With r2SCAN meta-GGA, we obtain for ScB3C3 in #167 a G of 112 GPa and an elastic modulus (E) of 277 GPa.
Calculations on TaNbS in P4/nmm with vdW-DF3-opt2 yield a net magnetic moment μ of 0.00 μ_B/atom.
With r2SCAN meta-GGA, we obtain for the Ni9Mg2La(10-14) surface in #166 a surface energy σ of 1.78 J/m².
With r2SCAN meta-GGA, we obtain for the Mo3HfScC5(10-11) surface in #186 a surface energy σ of 2.63 J/m².
Calculations on MnCaGeO4 in #62 with r2SCAN meta-GGA yield an overpotential for water oxidation to O₂ of 0.75 V, a reaction Gibbs energy ΔG of the OH-to-O step of 1.30 eV and an OH adsorption free energy of 0.09 eV.
With r2SCAN meta-GGA, we obtain for SnBa3Ge3Se in #62 a mean atomic volume of 33.5 Å³ per atom.
Calculations on K3SiH3S2 in #108 with HSEsol yield a calculated Eg of 4.34 eV.
With r2SCAN meta-GGA, we obtain for Cu3Na2KP2 in #166 a net magnetic moment μ of 0.00 μ_B/atom.
With r2SCAN meta-GGA, we obtain for GaTa4C2 in #63 a bulk elastic modulus of 250 GPa.
With r2SCAN meta-GGA, we obtain for Zr18Sc9K8O18N18 in #156 a mean atomic volume of 13.1 Å³ per atom.
Calculations on the Mo2Ta2Ni6O17(0001) surface in #155 with HSE06, as a correction to r²SCAN+U+rVV10 yield an ionization energy (HSE06) of 9.42 eV and a hybrid-functional (HSE06) electron affinity at the most stable facet of 5.18 eV.
Calculations on SbPS3 in #14 with HSE06 hybrid DFT yield a calculated smallest direct band-gap energy Eg,dir of 2.77 eV and a calculated Eg (with SOC) of 2.54 eV.
Calculations on the BaSi4O9(11-22) surface in #188 with r2SCAN meta-GGA yield an ionization potential of 6.69 eV.
With r2SCAN meta-GGA, we obtain for ordered In0.75Al0.25P in #215 an electronic contribution to the dielectric constant from r2SCAN of 8.91.
With r²SCAN+rVV10, we obtain for CsSe4S5 in #2 a weighted surface energy γ̄ (Wulff shape) of 0.16 J/m², a percentage area of the main crystallographic form in the equilibrium habit of 22 %, an equilibrium crystal shape (ECS) flatness of 1.11, a crystal elongation from the Wulff construction of 1.24, a sphericity of the equilibrium crystal shape of 0.90 and an E_f of a 5 nm nanoparticle of -0.154 eV atom⁻¹.
With HSE06 hybrid DFT, we obtain for TaHfLaO6 in #31 (no spin) a formation enthalpy of -3.44 eV atom⁻¹.
With r2SCAN meta-GGA, we obtain for Al12Zr2HfC12 in #156 a volumetric mass density of 4.32 g cm⁻³, an energy above the convex hull of competing phases of 70 meV per atom, a cohesive energy of the solid of 5.98 eV atom⁻¹ and a DOS at EF of 0.16 per eV per atom.
Calculations on Ga3Pr5 in #8 with r2SCAN meta-GGA (remark: 4f moments left out) yield a highest magnetic moment on any atom of 0.13 Bohr magnetons, a μ0M of 0.01 T, a magnitude of the spin polarisation P at the Fermi energy of 2 % and an energetic preference for ferromagnetism over the lowest-lying alternative ordering of 20 meV per magnetic atom.
Calculations on the Sc2RbB2O2(0001) surface in #187 with r2SCAN meta-GGA yield a work function Φ of 2.60 eV.
Calculations on Zn11Ni8MgGe4 in #44 with RPBE (remark: +0.61 eV on another face) yield a ΔE(*H) − ΔE(*OH) (GGA-RPBE) of 0.26 eV.
Calculations on MgSc2N in #194 with r2SCAN meta-GGA yield a formation enthalpy of -1.07 eV atom⁻¹.
Calculations on Nb4Tl2O11 in #15 with r²SCAN+rVV10 yield a volumetric mass density of 7.37 g cm⁻³, an energy above the convex hull of competing phases of -12 meV per atom and a cohesive energy of the solid of 6.33 eV atom⁻¹.
With r²SCAN+rVV10, we obtain for Mo11CrIn3KS12 in #1 a bulk elastic modulus of 45 GPa.
With HSE06 hybrid DFT, we obtain for ZnSe in P-3m1 a calculated smallest direct band-gap energy Eg,dir of 2.92 eV. Experimentally, ZnSe (F-43m) has a band gap of 2.7 eV (bulk).